## film of cubic VN(100) on trigonal BaMg₂Bi₂(0001)
r²SCAN+rVV10 results
shortest interfacial contact distance: 2.11 Å
interface dipole potential step ΔV: 0.0826 eV

## film of hexagonal Zr(0001) on cubic ZrO₂(111)
r²SCAN+rVV10 results
remark: this method failed a lab check: work of separation
W_sep: 2.06 J/m^2

## 2D heterostructure SnS₂/SnS
HSE06 with r²SCAN's spin-orbit shift results
remark: unreliable, as it has next to no gap
calculated band gap of SnS: 2.13 eV
calculated band gap of SnS₂: 2.46 eV

## P42/mnm CoF2(100) on Fd-3m MgAl2O4(110)
r²SCAN+rVV10 results
W_sep: 1.66 J/m^2
shortest interfacial contact distance: 1.88 Å
interface dipole potential step ΔV: -0.708 eV

## film of fcc Ag(100) on tetragonal Hf₃Te₂(001)
r²SCAN+rVV10 results
W_sep: 0.724 J/m^2
shortest interfacial contact distance: 2.86 Å
work function of Ag minus that of Hf₃Te₂: 0.276 eV

## ThGdKTe₆ (Amm2)
HSE06 hybrid DFT results
calculated energy band gap: 0.53 eV

## Pm-3m LuPd(110) on Pnma SrSnO3(001)
r²SCAN+rVV10 results
shortest interfacial contact distance: 2.06 Å
interface dipole potential step ΔV: -0.597 eV

## film of fcc Au(110) on monoclinic HfS₃(001)
r²SCAN+rVV10 results
remark: this method failed a lab check: work of separation
W_sep: 0.677 J/m^2

## film of AlB2-type YSi₂(101̄1) on tetragonal Bi₂O₂Te(101)
r²SCAN+rVV10 results
shortest interfacial contact distance: 1.63 Å
interface dipole potential step ΔV: 0.681 eV

## Fm-3m Cu(111) on P63/mmc LaSeF(10-12), fit 2
r²SCAN+rVV10 with HSE06 band edges results
remark: this method failed a lab check: a barrier's change between two metals on one substrate
φBn: 0.606 eV
φBp: 1.84 eV

## rhombohedral GaF₃(011̄2) on top of orthorhombic TcP₃(100)
r²SCAN+rVV10 with HSE06 band edges results
hole barrier from GaF₃ into TcP₃: -5.35 eV
electron barrier from TcP₃ into GaF₃: 1.46 eV

## orthorhombic PbZrO₃(011) on top of orthorhombic BaGeO₃(001)
r²SCAN+rVV10 with HSE06 band edges results
hole barrier from PbZrO₃ into BaGeO₃: 1.10 eV
electron barrier from BaGeO₃ into PbZrO₃: -0.874 eV

## Fm-3m Al(110) on F-43m ZnS(110)
r²SCAN+rVV10 results
shortest interfacial contact distance: 2.31 Å
interface dipole potential step ΔV: -0.387 eV

## film of rhombohedral MoS₂(0001) on rhombohedral Ga₂O₃(0001)
r²SCAN+rVV10 results
W_sep: 0.443 J/m^2
shortest interfacial contact distance: 2.80 Å
interface dipole potential step ΔV: -0.476 eV

## NbN(100)–1L PtSe₂ interface
r²SCAN+rVV10 results
energy per unit area to separate the interface into unrelaxed slabs: 1.63 J/m^2
out-of-plane spacing between the 2D layer and the electrode: 2.65 Å
contact work function: 3.20 eV
shift of the vacuum level caused by the 2D overlayer: 1.50 eV

## film of cubic CaSe(100) on trigonal CaMg₂As₂(101̄1)
r²SCAN+rVV10 results
W_sep: 0.719 J/m^2
shortest interfacial contact distance: 2.58 Å
interface dipole potential step ΔV: -0.191 eV

## P63/mmc GaSe(0001) on P312 SrGeTeO6(0001)
r²SCAN+rVV10 results
W_sep: 0.289 J/m^2
shortest interfacial contact distance: 3.16 Å
interface dipole potential step ΔV: 0.513 eV

## AlZr₃N (Cmcm)
r2SCAN meta-GGA results
density: 5.97 g/cm3
energy above the convex hull of competing phases: -44 meV atom⁻¹
atomisation energy per atom: 6.19 eV per atom
N(EF): 0.51 per eV per atom

## Zr3AlC2 MAX phase (P63/mmc)
r2SCAN meta-GGA results
magnetization M: 0.00 μB per atom

## Re(0001) coating on anatase-type TiO₂(001)
r²SCAN+rVV10 results
remark: this method failed a lab check: a work of adhesion's change between two substrates
W_sep: 1.71 J/m^2
min(W_sep, 2γ_metal): 1.71 J/m^2
Young's contact angle: 118 degrees

## I-42m Zr3GeO8(101) on Pbcn CaNb2O6(100)
r²SCAN+rVV10 results
W_sep: 1.84 J/m^2
shortest interfacial contact distance: 2.14 Å
interface dipole potential step ΔV: 3.13 eV

## film of B2 PrMg(100) on fcc Au(100)
r²SCAN+rVV10 results
W_sep: 3.73 J/m^2
shortest interfacial contact distance: 2.69 Å
work function of PrMg minus that of Au: -2.55 eV

## Pm-3m YZn(100) on I4/mmm Pa(101), fit 3
r²SCAN+rVV10 results
W_sep: 2.64 J/m^2
shortest interfacial contact distance: 2.79 Å
work function of YZn minus that of Pa: 0.807 eV

## Ti₂SbP (P6₃/mmc)
r2SCAN meta-GGA results
in-plane strain for the best match to a 4H-SiC(0001) substrate without symmetry breaking: 2.4 %
MCIA on 4H-SiC(0001) (mismatch ≤ 2%): 107 Å²
misfit strain for the best simple symmetry-preserving match to 4H-SiC(0001): 15.4 %
misfit strain for the best simple match to 4H-SiC(0001): 15.4 %

## film of tetragonal Nb₅Se₄(110) on monoclinic ZrS₃(001)
r²SCAN+rVV10 results
remark: this method failed a lab check: work of separation
W_sep: 0.735 J/m^2

## P63/mmc MoSe2(0001) on Fd-3m ZnGa2O4(111)
r²SCAN+rVV10 results
W_sep: 0.786 J/m^2
shortest interfacial contact distance: 2.33 Å
interface dipole potential step ΔV: -0.709 eV

## film of monoclinic Nb₆C₅(021) on cubic ScAl₃(110)
r²SCAN+rVV10 results
W_sep: 2.80 J/m^2
shortest interfacial contact distance: 2.13 Å
work function of Nb₆C₅ minus that of ScAl₃: -0.158 eV

## Pt₂ThLi₂ (I4/mmm)
r2SCAN meta-GGA results
shear modulus G: 26 GPa
E: 71 GPa

## I4/mcm Pt3Ge(112) on F-43m YPtSb(110)
r²SCAN+rVV10 results
remark: this method failed a lab check: work of separation
W_sep: 2.48 J/m^2

## Pm-3m HoMg(111) on Fm-3m Ir(111)
r²SCAN+rVV10 results
W_sep: 4.43 J/m^2
shortest interfacial contact distance: 2.69 Å
work function of HoMg minus that of Ir: -2.75 eV

## In₀.₁₈₇₅Ga₀.₈₁₂₅As/Al₀.₀₆₂₅Ga₀.₉₃₇₅As₀.₇₅Sb₀.₂₅ heterojunction grown on GaAs(001)
HSE06 with spin–orbit coupling results
electron barrier from In₀.₁₈₇₅Ga₀.₈₁₂₅As into Al₀.₀₆₂₅Ga₀.₉₃₇₅As₀.₇₅Sb₀.₂₅: 0.268 eV
hole barrier from In₀.₁₈₇₅Ga₀.₈₁₂₅As into Al₀.₀₆₂₅Ga₀.₉₃₇₅As₀.₇₅Sb₀.₂₅: -0.277 eV
calculated band gap of In₀.₁₈₇₅Ga₀.₈₁₂₅As: 1.03 eV
calculated band gap of Al₀.₀₆₂₅Ga₀.₉₃₇₅As₀.₇₅Sb₀.₂₅: 1.03 eV

## Hg₀.₂₅Mg₀.₇₅S₀.₈₇₅Te₀.₁₂₅/GaAs₀.₁₂₅P₀.₃₇₅Sb₀.₅ heterojunction grown on InP(110)
HSE06 with spin–orbit coupling results
hole barrier from Hg₀.₂₅Mg₀.₇₅S₀.₈₇₅Te₀.₁₂₅ into GaAs₀.₁₂₅P₀.₃₇₅Sb₀.₅: -1.44 eV
calculated band gap of Hg₀.₂₅Mg₀.₇₅S₀.₈₇₅Te₀.₁₂₅: 2.18 eV
calculated band gap of GaAs₀.₁₂₅P₀.₃₇₅Sb₀.₅: 0.898 eV